When ZrI4 (P2/c) is calculated with the study of doping limits (r2SCAN+rVV10, against HSE06's band edges), the n-type doping limit below the conduction-band bottom is -0.718 eV and the p-type doping limit above the valence-band top is -0.11 eV. We ran r2SCAN on NiLa$_2$Sb$_2$ (P6$_3$/mmc) and found that its volume is 28.2 Å³ per atom. We ran r2SCAN on Sb$_3$AsTe$_3$ (R3m) and found that its net moment is 0.00 μB per atom. When In$_2$Mg$_2$Se$_5$ (P$\bar{3}$m1) is calculated with HSE06, the theoretical least direct gap is 1.45 eV and the theoretical band gap with spin-orbit coupling is 1.31 eV. We ran r2SCAN+rVV10 on GaCuTeS (Cc) and found that its net moment is 0.00 μB per atom. We ran r2SCAN on the RhFeSr$_3$O$_6$ (11$\bar{2}$0) surface (R$\bar{3}$c) and found that its ionization potential is 2.34 eV. When ZnAu$_3$Pd$_4$ (I4/mmm) is calculated with r2SCAN, the volume is 15.7 Å³ per atom. When Ba2SeS (R-3m) is calculated with r2SCAN+rVV10, the energy of formation is -2.42 eV per atom. We ran r2SCAN on Pt$_3$Ac (P6$_3$/mmc) and found that its bulk modulus is 160 GPa. When the IrMg$_3$O$_6$ (10$\bar{1}$4) surface (R3) is calculated with r2SCAN (remark: may be polar), the surface energy is 1.39 J/m². When Ir$_3$TiMg$_2$ (Cmmm) is calculated with RPBE, the adsorption energy of C by RPBE is 1.21 eV. When O-site F in Nb$_4$Ti$_3$Ra$_2$O$_{18}$ (P2$_1$/c) is calculated with the study of a defect in HSE06 (on r2SCAN's structures), the defect's deepest level by HSE06, from the nearer band edge is 0.25 eV and the dopant donor level below the conduction-band bottom, by HSE06 is 0.25 eV. When the (011) surface plane of copper sulfate (CuSO$_4$) (Pnma) is calculated with r2SCAN, the surface energy is 0.37 J/m². We ran r2SCAN+rVV10 on ZnRhBa$_2$ (P6$_3$/mmc) and found that its shear modulus is 7 GPa and its Young's modulus is 18 GPa. We ran r2SCAN on a dilute Si dopant in AlHf$_2$N MAX phase and found that its heat of solution of Si on N's site is 1.51 eV, its heat of solution of Si on N's site at saturation is 3.03 eV and its change of volume by one atom of Si on N's site is 15.8 Å³. We ran r2SCAN on Al$_3$Co (P6$_3$/mmc) and found that its net moment is 0.00 μB per atom. We ran r2SCAN on BGGS (BaGa$_2$GeS$_6$) (P1) and found that its density is 3.80 g/cm³, its energy above competing phases is -9 meV/atom and its cohesive energy is 4.03 eV/atom. In the lab, BaGa2GeS6 (trigonal, R3) shows a density of 3.89 g/cm³ (X-ray density). We ran r2SCAN on orthorhombic lanthanum indate (Pnma) and found that its density is 7.12 g/cm³, its energy above competing phases is -31 meV/atom and its cohesive energy is 5.76 eV/atom. We ran r2SCAN on Ni$_2$Hf$_2$Mg$_3$ (Cmmm) and found that its net moment is 0.00 μB per atom. We ran r2SCAN+rVV10 on CdHg$_3$Te$_4$ (P$\bar{4}$3m) and found that its energy of formation is -0.25 eV per atom. We ran r2SCAN on La3In2 (Immm) and found that its net moment is 0.00 μB per atom. We ran r2SCAN on Ni$_7$Si$_3$ (C2/m) and found that its theoretical band gap is 0.00 eV. When Sn$_2$Al$_2$O$_7$ (C2/c) is calculated with DD-r2SCANH with spin-orbit coupling, the excess of the least direct gap over the band gap by DD-r2SCANH is 0.00 eV. We ran EOM-CCSD on Mg$_3$SrO$_4$ (Pm$\bar{3}$m) and found that its mean energy of the F centre's absorption band by EOM-CCSD is 4.17 eV, its photon energy of the lowest part of the F centre's band by EOM-CCSD is 4.17 eV and its splitting of the F centre's band by EOM-CCSD is 0.00 eV. We ran r2SCAN on Ag8Cd15PdAl8O32 (C2) and found that its energy of formation is -1.58 eV per atom. We ran r2SCAN+U on Mo$_2$MgO$_5$ (Cmcm) and found that its energy of a vacancy of O in a face is 4.02 eV. We ran Boltzmann equation in r2SCAN on Ho2MgTe4 (Fd-3m) (temperature: 300) and found that its mean lattice thermal conductivity at 300 K by the Boltzmann equation in r2SCAN is 3.30 W/(m K), its lattice thermal conductivity in its worst direction at 300 K by the Boltzmann equation in r2SCAN is 3.30 W/(m K), its ratio of the best direction's lattice thermal conductivity to the worst's at 300 K by the Boltzmann equation in r2SCAN is 1.00, its mean width of the phonons, as a share of their frequency, at 300 K by the Boltzmann equation in r2SCAN is 1.47 % and its share of the lattice thermal conductivity that is tunnelling between modes at 300 K by the Boltzmann equation in r2SCAN is 3.45 %. When LaFe2Ge2 (I4/mmm) is calculated with PBEsol, the bulk modulus is 122 GPa. When two-layer pseudowollastonite (calcium metasilicate) (C2/c) is calculated with r2SCAN, the depth of the self-trapped hole's level is 2.72 eV and the hole self-trapping energy is 1.048 eV. When the (010) surface plane of indium gallium zinc oxide (ZnInGaO$_4$) (P2$_1$/m) is calculated with r2SCAN+rVV10, the semilocal ionisation energy is 5.79 eV and the semilocal electron affinity is 4.21 eV. We ran r2SCAN on NbScSi (P4/nmm) and found that its density is 4.93 g/cm³, its energy above competing phases is 0 meV/atom, its cohesive energy is 5.74 eV/atom and its states at Fermi level is 0.47 per eV per atom. We ran r2SCAN on Bi$_2$Pb$_5$S$_8$ (Cmcm) and found that its volume is 26.5 Å³ per atom.